Compound, Symmetry, System, Theory, Remark, Result
YPb3, Pm-3m, -, r2SCAN + Boltzmann transport with electron-phonon scattering, this method missed its lab check, "intrinsic (phonon-limited) resistivity ρ at 295 K 27.9 μΩ·cm; electron mean free path λ at 295 K, from the ρλ product and the phonon-limited resistivity 3.61 nm"
"atomic H adsorbed on hydroxylated bixbyite Y2O3(111), with 3.1 bridging OH per nm²", -, adsorbate surface density 0.52 × 10¹⁸ m⁻², RPBE-D3//r2SCAN+rVV10, not checked against measurements, binding energy to the surface (negative if bound) -1.36 eV; adsorption energy relative to ½ H2 0.93 eV